First-principles data

formula & system & functional & remark & quadrupole coupling C_Q of ¹¹⁵In [MHz] & field-gradient asymmetry η \\
\hline
a-InGaZnO$_4$ & In atom (with a share of the trapped electrons; neighbours O at 2.16, 2.18 and 2.32 Å; H at 2.12 Å; nearest metal Zn at 2.63 Å; 1.94 Å from the defect) at an O vacancy holding one H (charge -1; as H on metal; the missing O was bonded to 2 In and 1 Zn; nearest metals In at 1.9 Å, Zn at 2.2 Å, In at 2.2 Å, Ga at 3.3 Å and Ga at 3.6 Å) & HSE06 on r2SCAN geometries & such values missed their lab check, which had only other elements; a learned potential made the glass; it may ionize in a larger cell; metals trap two of the electrons, and in HSE06 such forms are almost never as stable as charge +1; includes a lasting rearrangement of the glass & -398 & 0.69 \\